clean NiSi(010) (Pnma setting, b the shortest axis), surface Si atom (bonded to 4 Ni and Si, and to C of the adsorbate; 0.1 Å above the adsorbate-free surface's top heavy atom; one of 2 alike) beside intact adsorbed thiophene, coverage = 0.89/nm2 by PBEsol ΔSCF on r2SCAN+rVV10 geometries (remark: its lab check passed, but had no case like this; the thin slab distorts; the surface is metastable, as it has a lower form) -> Si 2p3/2 BE (vs. E_F, one-point calibration to experiment) 99.55 eV, ΔE_B(Si 2p3/2) relative to the substrate line -0.22 eV
unimolecular decomposition OsOCl2⁻ → Cl⁻ + OsOCl in vacuum by ωB97M-V//ωB97X-D3(BJ) (remark: not checked against measurements; includes a large, rough spin-orbit shift) -> energy change on dissociation at 0 K 2.55 eV
clean c-TaN(100) with a distorted structure, surface Ta atom (bonded to 5 N, and to S of the adsorbate; 0.6 Å below the adsorbate-free surface's top heavy atom) beside reacted SF6 (split into F2S (on Ta) and 4 × F (on Ta)), coverage = 0.65/nm2 by RPBE ΔSCF on r2SCAN+rVV10 geometries (remark: its lab check passed, but had no case like this; the thin slab distorts; the surface is metastable, as it has a lower form; the slab is probably too thin, so it may be 0.4 eV off; other products may be lower) -> ΔE_B(Ta 4f7/2) relative to the substrate line -0.36 eV
aqueous [Cu(C2H3O2)(OH)]⁻, linear, singlet, ligand bound by 1 carboxyl O; ligand, in any protonation state: acetate by B3LYP-D4/C-PCM with 12 explicit outer waters -> ⟨r(Cu–O_carboxyl)⟩ 1.890 Å, mean Cu–O(hydroxido) bond length 1.856 Å, number of H-bonds donated by the solute to the outer waters 1, number of hydrogen bonds donated to the solute by outer-shell water molecules 6
SiH(NMe2)3 adsorbed on hydroxylated α-Al2O3(0001), with 15.3 bridging OH per nm², coverage 0.73 per nm², intact by r2SCAN+rVV10 -> Bader charge on the adsorbate (net, positive for electron loss) 0.05 e, E_vac(after adsorption) − E_vac(before adsorption) 0.39 eV
adsorbed AlH2(hfac) on ruthenium (0001), hfac: hexafluoroacetylacetonate by rev-vdW-DF2 (remark: some starts fell apart, so it may be short-lived) -> minimum adsorbate–surface Al–Ru distance 2.65 Å, minimum adsorbate–surface H–Ru distance 1.66 Å, minimum adsorbate–surface O–Ru distance 2.10 Å, minimum adsorbate–surface C–Ru distance 2.18 Å, longest Al-H bond length in the adsorbate 2.00 Å, length of the Al–O bond in the adsorbed state 1.86 Å
electron-attachment-induced cleavage of vapor-phase SiHI into neutral SiH and the atomic iodine anion by B2GP-PLYP-D3(BJ)//ωB97X-D3(BJ) (remark: not checked against measurements) -> thermochemical threshold at 0 K 0.07 eV
amorphous phase of In-Ga-Zn-O with 4:1:1 cation stoichiometry, O atom (bonded to 2 In and 2 Zn; 3.84 Å from the defect) at interstitial H (charge -1; as a hydroxyl; nearest metals Ga at 2.5 Å, In at 2.6 Å, In at 2.7 Å, Ga at 2.8 Å and In at 3.1 Å) by LAK on r2SCAN geometries (remark: such values missed their lab check; a learned potential made the glass; metals trap two of the electrons, and in HSE06 such forms are almost never as stable as charge +1; includes a lasting rearrangement of the glass) -> ¹⁷O quadrupole coupling constant (C_Q) 3.16 MHz
amorphous InGaZnO4 of low density (5.53 g/cm³), O atom (neighbours Ga at 1.84 Å (which has 4 O), Ga at 1.85 Å (4 O), Zn at 2.05 Å (5 O); 3.44 Å from the defect) at an O vacancy (charge 0; the missing O was bonded to 2 In and 1 Ga; nearest metals In at 1.5 Å, In at 2.0 Å, Ga at 2.9 Å, Ga at 3.2 Å and In at 3.2 Å) by r2SCAN with a full core hole (remark: such values missed their lab check; a learned potential made the glass) -> shift in the O K-edge absorption threshold with respect to the same atom without the defect -0.14 eV, O K-edge XAS spectral centroid relative to that of the same atom in the absence of the defect -0.05 eV
zinc-blende GeSi (space group F-43m), Ru on Ge's site, ordered model, neutral, 1e20 defects/cm³ by r2SCAN + T-matrix and Boltzmann transport (remark: this method missed its lab check; the real, disordered material conducts heat much less well) -> lattice thermal conductivity at 300 K with defect scattering from the mass difference only 102 W m⁻¹ K⁻¹, lattice thermal conductivity at 300 K with defect scattering from force-constant changes only 97.5 W m⁻¹ K⁻¹
W segregated to the coincidence interface between Mo(110) and Ti(0001), one impurity atom per 1.05 nm², near-coincidence match of 15:14 surface cells, in-plane rotation 0.4°, misfit accommodated by straining the titanium 1.4% and -0.6% by DFT-r2SCAN (remark: this method missed its lab check; an idealized interface, with no sites tried inside the Ti; the partner has distorted; a lower, rearranged form isn't counted; the host has moments that may be an artifact) -> Rice-Wang ΔW_sep per solute, solute retained on the cleaved Mo surface (< 0 embrittling) 0.50 eV, Δ(2γ_int), solute on the Mo fracture surface 0.08 J/m^2
amorphous phase of In-Ga-Zn-O with 2:3:1 cation stoichiometry, In atom (bonded to 5 O; to 6 O without the defect; 2.53 Å from the defect) at an O vacancy (charge 0; the missing O was bonded to 2 In, 1 Ga and 1 Zn; nearest metals Ga at 1.6 Å, In at 1.7 Å, Zn at 2.1 Å, In at 2.5 Å and In at 3.5 Å) by HSE06 on r2SCAN geometries (remark: such values missed their lab check, which had only other elements; a learned potential made the glass) -> QCC C_Q for In-115 -341 MHz
amorphous AlOF, reaction Al* + 3 F* + SiBr4(g) → Al vacancy + AlF2Br(g) + SiFBr3(g) at a top Al atom (originally bonded to 4 F and 2 O), in a rebuilt form of the surface, 1.39 nm² cell by r2SCAN+rVV10 (remark: this method missed its lab check on which materials etch; one site of one small amorphous model) -> overall ΔE per removed atom 5.25 eV
gas-phase dissociative electron attachment e⁻ + RuCp(CO) → RuCp⁻ + CO by r2SCAN-D4//ωB97X-D3(BJ) (remark: not checked against measurements; a ground state's spin is unsure) -> thermochemical threshold at 0 K 2.10 eV
ligand-exchange reaction Ir(acac)(CO)2 + SiCl4 → IrCl(CO)2 + SiCl3OC(CH3)(CHC(CH3)(O)) in the gas phase, acac: acetylacetonate by transition-state theory with Eckart tunneling on ωB97M-V//ωB97X-D3(BJ) (remark: not checked against measurements) -> log₁₀ of the second-order rate constant (cm³ molecule⁻¹ s⁻¹) in the infinite-pressure limit at 100 °C -27.9, log₁₀ of the second-order rate constant (cm³ molecule⁻¹ s⁻¹) in the infinite-pressure limit at 200 °C -25.3, log₁₀ of the second-order rate constant (cm³ molecule⁻¹ s⁻¹) in the infinite-pressure limit at 300 °C -23.6, log₁₀ of the second-order rate constant (cm³ molecule⁻¹ s⁻¹) in the infinite-pressure limit at 400 °C -22.3
amorphous In2O3, O atom (of a hydroxyl; neighbours In at 2.23 Å (which has 6 O), In at 2.28 Å (6 O), In at 2.29 Å (6 O); H at 0.986 Å; 0.99 Å from the defect) at interstitial H (charge +1; as a hydroxyl; nearest metals In at 2.9 Å, In at 2.9 Å, In at 2.9 Å, In at 3.1 Å and In at 3.1 Å), 1 eV broadening, energy scale calibrated to ZnO's measured peak by LAK with a full core hole on r2SCAN geometries (remark: such values missed their lab check; a learned potential made the glass) -> onset energy of the oxygen K-edge NEXAFS spectrum at the 0.25 Mb level 533.52 eV, E_centroid (O K-edge XAS, 528–548 eV) 539.04 eV, O K-edge XAS peak position (only peak) 538.1 eV
vanadium–vacancy pair, with V substituting for Mo and the vacancy on the Te sublattice, in free-standing single-layer 2H-MoTe2 by DFT-HSE06 (remark: the spin is unsure; may be a broken-symmetry spin state; such sites, shapes and spins missed their lab check) -> N_↑ − N_↓ (q = +1) 2 Bohr magnetons, N_↑ − N_↓ (q = -2) 3 Bohr magnetons
gas-phase dissociative electron attachment e⁻ + SiMe3(dmp) → SiMe2(dmp) + CH3⁻, dmp: 3-dimethylaminopropyl by r2SCAN-D4//ωB97X-D3(BJ) (remark: not checked against measurements) -> thermochemical threshold at 0 K 3.70 eV
Ga-Zn-O in the amorphous phase (Ga:Zn at. ratio 2:1), Ga atom (bonded to 4 O; 3.65 Å from the defect) at interstitial H (charge -1; as H on metal; nearest metals Ga at 1.6 Å, Zn at 1.8 Å, Ga at 2.9 Å, Ga at 3.2 Å and Zn at 3.2 Å) by HSE06 on r2SCAN geometries (remark: such values missed their lab check; a learned potential made the glass; usually not the lowest form at this charge; includes a lasting rearrangement of the glass; the sign means little, as η is near 1) -> C_Q (e²qQ/h) of ⁷¹Ga -16.1 MHz
gaseous SnCl(OH)2, name: chlorodihydroxotin by binary-encounter-Bethe (BEB) theory on Hartree-Fock orbitals with an ωB97M-V threshold (remark: not checked against measurements) -> total cross section for ionization by electron impact at 10 eV 0.0629 Å², total cross section for ionization by electron impact at 12 eV 0.244 Å², total cross section for ionization by electron impact at 15 eV 1.06 Å², total cross section for ionization by electron impact at 20 eV 3.19 Å², total cross section for ionization by electron impact at 30 eV 6.32 Å², total cross section for ionization by electron impact at 50 eV 9.00 Å²
reaction Al(CH3)3* + CuCl* → Al(CH3)3Cl* + Cu* on Cu(111) by harmonic transition-state theory on r2SCAN+rVV10//rev-vdW-DF2 (remark: the same calculation in rev-vdW-DF2 missed its lab check on barriers; the path may rise further; a lower minimum lies just before the saddle; only an estimate, as no saddle converged) -> log10 k_fwd (s⁻¹ per site, unit coverages) at 200 °C 9.1, log10 k_fwd (s⁻¹ per site, unit coverages) at 300 °C 9.9, log10 k_fwd (s⁻¹ per site, unit coverages) at 400 °C 10.4
InCu4Ca (space group F-43m, cubic), Fuchs–Sondheimer p = 0, no grain-boundary scattering, averaged over orientations by r2SCAN + a Boltzmann size-effect model (remark: not checked against measurements; its bulk resistivity comes from a calculation that missed its lab check) -> electrical resistivity at T = 295 K for a square cross-section interconnect line with 5 nm width 38.9 μΩ cm, electrical resistivity at T = 295 K for a square cross-section interconnect line with 10 nm width 26.4 μΩ cm, electrical resistivity at T = 295 K for a square cross-section interconnect line with 20 nm width 20.1 μΩ cm, electrical resistivity at T = 295 K for a square cross-section interconnect line with 50 nm width 16.5 μΩ cm
gas-phase reaction Te(SiH3)2 → Te(SiH3) + SiH3 by a collision-limit estimate on CCSD(T)//PBE0-D3(BJ) (remark: not checked against measurements; spin-orbit coupling is treated only roughly) -> upper bound on log10(k∞/s⁻¹) at 200 °C -11.3, upper bound on log10(k∞/s⁻¹) at 300 °C -6.2, upper bound on log10(k∞/s⁻¹) at 400 °C -2.6
amorphous phase of In-Ga-Zn-O with 3:1:2 cation stoichiometry, O atom (neighbours Zn at 2.00 Å (which has 4 O), In at 2.15 Å (5 O), In at 2.19 Å (5 O), In at 2.20 Å (6 O)), quenched, defect-free, sample ID 2, 1 eV broadening applied, energy calibrant: measured ZnO peak by r2SCAN with a full core hole (remark: not checked against measurements; a learned potential made the glass) -> peak absorption cross section at the oxygen K edge (1st peak out of 2) 1.33 Mb, σ_abs at O K-edge peak 2 of 2 0.69 Mb
cleavage of iodine from surface-bound Al(CH3)I, with Al(CH3) and I both staying adsorbed, on θ-CuAl2(001) terminated by aluminum by optB88-vdW//rev-vdW-DF2 (remark: the same calculation in rev-vdW-DF2 missed its lab check; the top lies below the separated reactants or products) -> E_a from the adsorbed reactant 0.31 eV
OH-terminated amorphous SiO2 (4.1 OH nm⁻²), reaction O-H* + Ru(EtCp)2 → O-Ru(EtCp)* + EtCpH (Ru(EtCp)2 = bis(ethylcyclopentadienyl)ruthenium) at a full inhibitor layer of 2,2,6,6-tetramethyl-3,5-heptanedione (enol) (bound by Hthd + OH* → C11H19O2* + H2O; 1.4 per nm²), less one molecule per cell,, A = 1.45 nm² per cell by r2SCAN+rVV10 (remark: one patch of a glass that a learned potential made; the slab has a lower form) -> reacting H-C distance at the transition state 1.39 Å, reacting Ru-O distance at the transition state 2.22 Å, reacting O-H distance at the transition state 1.21 Å, TS Ru–C distance (reacting, shortest of 5) 2.18 Å, transition-state Ru···C separation, maximum of 5 reacting pairs 3.03 Å
clean Si(111) 2×2 surface with Si adatoms, reaction Si2H6(g) → SiH3* + SiH3* (dissociative adsorption; SiH3 goes to the Si adatom and SiH3 to the Si rest atom) at an adatom and the nearest rest atom (bare Si and bare Si), A = 1.54 nm² per surface cell by r2SCAN+rVV10 -> product Si-Si bond distance (shorter of the two bonds formed) 2.35 Å, product Si-Si bond distance (longer of the two bonds formed) 2.35 Å
the aqueous cleavage of the Ga-P bond of Ga(OH)2(H2O)-PH2 (a cluster model of GaP) by HF, 4 further explicit waters, etchant at 1 mol/L, a path on which the metal first binds the new group by LC-ωPBE-D3(BJ)/SMD//B3LYP-D4 (remark: this method missed its lab check; includes the metal's uptake of water; the metal may hold too few waters) -> relative Gibbs energy of the pre-reactive complex (25 °C, separated reactants as zero) -10.2 kJ mol⁻¹, Gibbs free energy change from the isolated reactants to the first transition state, which involves hydrogen transfer, at 25 °C 28.0 kJ mol⁻¹, Gibbs energy of the first intermediate relative to the separated reactants (with the bond whole and no new group other than water on the metal, 25 °C) 10.2 kJ/mol, free energy of the second transition state (formation of the Ga–F bond) relative to the isolated reactants at 25 °C 28.3 kJ mol⁻¹, relative free energy of the bond-intact second intermediate bearing a new non-aqua ligand on the metal (25 °C, sum of isolated reactants set to zero) -18.4 kJ mol⁻¹, ΔG(separated reactants → product complex) at 25 °C -33.7 kJ mol⁻¹
two-atom system of uncharged Co and Sr in free space, spin-polarized (unrestricted), lowest state found by scalar-relativistic Hartree-Fock (remark: unlike r2SCAN's) -> net number of unpaired spins at a separation of 0.35 Å 3, net number of unpaired spins at a separation of 1.8 Å 3, net number of unpaired spins at a separation of 2 Å 3, net number of unpaired spins at a separation of 2.2 Å 3
hydrogenated amorphous SiC with 42 atomic percent hydrogen (simulated as Si40C44H60), reaction Si-CH3 + NH3 → Si-NH2 + CH4 of one molecule with one Si-CH3 bond, at one 1.85 Å bond picked for a low transition state, with the attacked Si bonded to 4 C, and the leaving C to 3 H and 1 Si at angles of 105°, 111° and 116° to the bond, at the transition state by r2SCAN+rVV10 (remark: the glass is a bond-switching model) -> imaginary vibrational frequency with the remaining glass atoms frozen 677 cm-1, distance of the departing carbon atom from the attacked silicon atom 2.58 Å, internuclear distance r between the attacked silicon and the nitrogen of the attacking molecule 1.87 Å, separation between the incoming molecule's N and the transferred H 1.12 Å, C(leaving)–H(transferred) distance 1.74 Å
amorphous phase of Hf2Si2O5N2, reaction Si-O + HF → Si-F + H-O of one molecule with one Si-O bond, at one 1.6 Å bond picked for a low transition state, with the attacked Si bonded to 3 O and 1 N, and the leaving O to 1 Si and 1 Hf at an angle of 137° to the bond by r2SCAN+rVV10 (remark: a learned potential made the glass; other bonds change too; the attacked bond doesn't fully break) -> zero-point contribution to the energy of reaction (referenced to the isolated molecule and pristine glass) 0.11 eV
a single Cu adatom on bare MgO(100) by transition-state theory on rev-vdW-DF2 with r2SCAN+rVV10's prefactor (remark: the same calculation in r2SCAN+rVV10 missed its lab check on barriers) -> single-path hopping rate in the most favourable direction at 25 °C 18000 s⁻¹, single-path hopping rate in the most favourable direction at 100 °C 730000 s⁻¹, single-path hopping rate in the most favourable direction at 250 °C 4.9e+07 s⁻¹, single-path hopping rate in the most favourable direction at 400 °C 5.1e+08 s⁻¹